Computed values

* the reaction CH2CCH* → CH2CC* + H* on Mo/N-terminated β-Mo2N(001): r²SCAN+rVV10//rev-vdW-DF2 (remark: not checked against measurements; the program warned about an electronic state) reaction energy (each species adsorbed separately) -0.17 eV
* the reaction TiCpN* → Ti(Cp)* + N* on N/Ti-terminated TiN(100): RPBE//rev-vdW-DF2 (remark: this method puts whole depositions too far uphill) reaction energy (each species adsorbed separately) 2.58 eV
* amorphous HfO2 with 6.7 OH per nm², reaction [C6H6N]* + MoO2Cl2 → Cl* + [C6H6N]MoO2Cl at a full inhibitor layer of aniline (bound by aniline + OH* → C6H6N* + H2O; 4.2 per nm²), less one molecule per cell,, 1.19 nm² cell: r²SCAN+rVV10 (remark: not checked against measurements; one patch of a glass that a learned potential made) reaction energy (from the separated reactants to the separated products) -0.25 eV
* a-SiO2 (4.1 OH/nm²), reaction O-H* + MoOF4 → O-MoF4(OH)*, 1.45 nm² cell: rev-vdW-DF2//r²SCAN+rVV10 (remark: not checked against measurements; one patch of a glass that a learned potential made; the slab has a lower form) reaction energy (from the separated reactants to the adsorbed products) -0.26 eV
* TaBr5* → TaBr4* + Br* on the Si-terminated TaSi2(10-12) surface: RPBE//rev-vdW-DF2 (remark: this method puts whole depositions too far uphill) reaction energy (each species adsorbed separately) -0.85 eV
* reaction C6H6* → cyclo[CCHCHCHCHCH]* + H* on Al-terminated γ-TiAl(110): rev-vdW-DF2 (remark: not checked against measurements) reaction energy (each species adsorbed separately) 0.20 eV
* ZrO2 (amorphous), reaction Zr-O + H2O → Zr-OH + H-O of one molecule with one Zr-O bond, at one 2.05 Å bond picked as typical, with the attacked Zr bonded to 6 O, and the leaving O to 3 Zr at angles of 99° and 125° to the bond: r²SCAN+rVV10 (remark: this method missed its lab check on reaction energies; a learned potential made the glass; other bonds change too; the search is unsure in glasses with a metal; the attacked bond doesn't fully break) reaction energy (from the free gas and the empty glass, negative if favourable) -0.08 eV
* bare W(110) surface, reaction Ru(C6H6)(chd) → C12H13Ru* + H* (by C-H scission; Ru(C6H6)(chd) = (benzene)(1,3-cyclohexadiene)ruthenium), 1.13 nm² cell: rev-vdW-DF2//r²SCAN+rVV10 (remark: not checked against measurements) reaction energy (from the separated reactants to the adsorbed products, with the surface annealed) -5.14 eV
* the reaction Al(N(CH3)2)2(acac)* → Al(N(CH3)2)(acac)* + N(CH3)2* on Al/Ni-terminated NiAl(110), acac: acetylacetonate: RPBE//rev-vdW-DF2 (remark: this method puts whole depositions too far uphill) reaction energy (each species adsorbed separately) -0.14 eV
* Si(001)-2×1 surface with a single subsurface C atom beneath the reactive site, otherwise clean, reaction SiH2* → SiH* + H* (decomposition of an adsorbed fragment; the group's H moves to a surface Si atom that is bonded to its site) bridging neighbouring atoms of two dimers in one row (Si and Si), 2.36 nm² cell: r²SCAN+rVV10 (remark: not checked against measurements; a state with two lone dangling bonds may have a lower, spin-polarized form) reaction energy -0.09 eV
* the reaction CH2N* → HCN* + H* on Al/Ir-terminated IrAl(110): optB88-vdW//rev-vdW-DF2 (remark: not checked against measurements) reaction energy (each species adsorbed separately) 0.41 eV
* the reaction Al(CH3)2Cl* → Al(CH3)2* + Cl* on Al/Rh-terminated RhAl(110): optB88-vdW//rev-vdW-DF2 (remark: this method puts whole depositions too far uphill) reaction energy (each species adsorbed separately) 0.14 eV
* the reaction Ta(NH3)F4* → Ta(NH3)F3* + F* on N-terminated ε-TaN(10-11): optB88-vdW//rev-vdW-DF2 (remark: this method puts whole depositions too far uphill) reaction energy (each species adsorbed separately) -0.48 eV
* the reaction Pt(cyclo[CCHCHCHCH])(CH3)3* → Pt(CH3)3* + cyclo[CCHCHCHCH]* on Si-terminated PtSi(011) (axes b < a < c): RPBE//rev-vdW-DF2 (remark: this method puts whole depositions too far uphill) reaction energy (each species adsorbed separately) -0.83 eV
* surface reaction N2H4(ads) + Br(ads) → NH2NH(ads) + HBr(ads) on Mo(111): RPBE//rev-vdW-DF2 (remark: not checked against measurements) reaction energy (each species adsorbed separately) 1.30 eV
* reaction cyclo[CH2CH2CH2CH2CH]* → cyclo[CH2CH2CH2CHCH]* + H* on Si-terminated TiSi(210) (axes b < c < a): r²SCAN+rVV10//rev-vdW-DF2 (remark: not checked against measurements) reaction energy (each species adsorbed separately) 0.21 eV
* *SiBr2Cl → *SiBr2 + *Cl on t-MoSi2(112) (tetragonal phase, Si-terminated): RPBE//rev-vdW-DF2 (remark: not checked against measurements) reaction energy (each species adsorbed separately) -0.20 eV
* PFO* → PF* + O* on Rh(111): r²SCAN+rVV10//rev-vdW-DF2 (remark: not checked against measurements; the slab's lower magnetic state isn't used) reaction energy (each species adsorbed separately) 0.05 eV
* bare Ru(0001), reaction Ta(NMe2)5 → C10H29N5Ta* + H* (by C-H scission; Ta(NMe2)5 = pentakis(dimethylamido)tantalum) at a full inhibitor layer of (dimethylamino)trimethylsilane (bound by SiMe3(NMe2) → SiC5H14N* + ½ H2; 1.9 per nm²), 1.57 nm² cell: optB88-vdW//r²SCAN+rVV10 (remark: not checked against measurements; the inhibitors move aside, over an unknown barrier) reaction energy (from the separated reactants to the adsorbed products) 0.00 eV
* Si0.5Ge0.5(100) 2×1 with a single F bonded to each dimer atom, etch step (*Si)2GeF2 + F(g) → (*Si)GeF3 + *Si• (F• breaking the Ge-Si back bond, from the Ge side; once the site has reacted with 1 F2), at a site where one Ge atom starts bonded to F at 1.72, F at 1.77, Si at 2.39, Si at 2.40 Å, 1.22 nm² cell: r²SCAN+rVV10 (remark: not checked against measurements; one random arrangement of the alloy; the path was followed in a higher electronic state) reaction energy (from the separated reactants to the product) -3.07 eV
* Cl loss from SiClN(CH3)2* to give SiN(CH3)2* and Cl* on Si-terminated C49-TiSi2(021) (a axis shortest, b axis longest): optB88-vdW//rev-vdW-DF2 (remark: not checked against measurements) reaction energy (each species adsorbed separately) -0.41 eV
* bare Cu(111) surface, reaction Hf(NMe2)4 → C8H23HfN4* + H* (by C-H scission; Hf(NMe2)4 = tetrakis(dimethylamido)hafnium) at a full inhibitor layer of CF3COOH (bound by CF3COOH → C2O2F3* + ½ H2; 6.1 per nm²), 1.48 nm² cell: r²SCAN+rVV10 (remark: not checked against measurements; a product has no bond to the surface, and might desorb; a surface atom is drawn up, over an unknown barrier; the inhibitors move aside, over an unknown barrier) reaction energy (from the separated reactants to the adsorbed products) 0.14 eV
* reaction Ni(dmap)* → Ni* + dmap* on Si-terminated NiSi2(111), dmap: 1-dimethylamino-2-propoxide: rev-vdW-DF2 (remark: this method puts whole depositions too far uphill) reaction energy (each species adsorbed separately) 0.15 eV
* reaction Co(EtCp)2* + H* → Co(EtCp)* + EtCpH* on Al/Co-terminated CoAl(110), EtCpH: 1-ethylcyclopentadiene: r²SCAN+rVV10//rev-vdW-DF2 (remark: this method puts whole depositions too far uphill; the energy of spin polarization is rev-vdW-DF2's; the slab's lower magnetic state isn't used) reaction energy (each species adsorbed separately) -1.17 eV
* reaction Sc(Cp)* → Sc(cyclo[CCHCHCHCH])* + H* on Al/Sc-terminated Al3Sc(111): optB88-vdW//rev-vdW-DF2 (remark: this method puts whole depositions too far uphill) reaction energy (each species adsorbed separately) 0.14 eV
* H2O(ad) + O(ad) → 2 OH(ad) on RuAl(100) (Al termination): rev-vdW-DF2 (remark: not checked against measurements) reaction energy (each species adsorbed separately) -1.03 eV
* the reaction CH2CH* → CH2C* + H* on Si-terminated tetragonal WSi2(112): r²SCAN+rVV10//rev-vdW-DF2 (remark: not checked against measurements; the surface itself rearranges) reaction energy (each species adsorbed separately) -0.21 eV
* clean (10-10) surface of GaN, reaction Zn (adatom) + Ga (top layer) → Zn (top layer) + Ga (adatom) (an adatom's exchange into the top layer), 1.32 nm² cell: HSE06-D3(BJ)//r²SCAN+rVV10 (remark: not checked against measurements) reaction energy -0.21 eV
* β-Si3N4(0001) with 6.0 OH and 6.0 NH per nm², carrying the product of O-H* + Ru(tmm)(CO)3 → O-Ru(CO)3(tmm·H)*, reaction Ru(CO)3(tmm·H)* + H2 → Ru(CO)2(tmm·H)(H2)* + CO, 1.50 nm² cell: optB88-vdW//r²SCAN+rVV10 (remark: not checked against measurements; the slab has a lower form) reaction energy (from the separated reactants to the adsorbed products) 0.73 eV, reaction energy (from the separated reactants to the separated products) 0.92 eV, desorption energy of the gaseous product 0.20 eV
* a-Al2O3 (7.2 OH/nm²), reaction O-H* + HfCp2Cl2 → O-Hf(C5H5)2Cl* + HCl (HfCp2Cl2 = dichlorobis(cyclopentadienyl)hafnium), 1.11 nm² cell: HSE06-D3(BJ)//r²SCAN+rVV10 (remark: not checked against measurements; one patch of a glass that a learned potential made; the slab has a lower form) reaction energy (from the separated reactants to the adsorbed products) -1.02 eV, reaction energy (from the separated reactants to the separated products) -0.72 eV, desorption energy of the gaseous product 0.30 eV
* CHCCC* → CHC* + C2* on Al-terminated Al3Ta(110): RPBE//rev-vdW-DF2 (remark: not checked against measurements) reaction energy (each species adsorbed separately) 0.46 eV
* CH2NH2* → CHNH2* + H* on the Al-terminated Al3Ti(110) surface: rev-vdW-DF2 (remark: not checked against measurements) reaction energy (each species adsorbed separately) 0.71 eV